r²SCAN gives a Ga atom (bonded to 5 O at 1.86 to 2.27 Å) in InGaZnO$_4$ in the amorphous phase (pristine structure from quench run 7) (remark: such values missed their lab check; a learned potential made the glass) a ⁷¹Ga quadrupole coupling C_Q (eQV_zz/h) of 18.6 MHz and an asymmetry parameter of the nuclear quadrupole interaction of 0.56.